Calculated properties

We ran RPBE//rev-vdW-DF2 on the decomposition of surface-bound NH₃ to surface-bound NH₂ and H on Ru(10-15) with 8.9 coadsorbed NH per nm² (1.35 nm² cell) (remark: not checked against measurements) and found that its reaction energy (each species adsorbed separately) is -0.29 eV.